- Ti4Fe5CoGa2 in Amm2: DFT-PBEsol (remark: doubtful) DOS within ~0.4 eV of EF 0.805 states/eV per atom, spin polarization P close to the Fermi level -3.34 %, largest local spin magnetic moment μ_spin 1.821 μ_B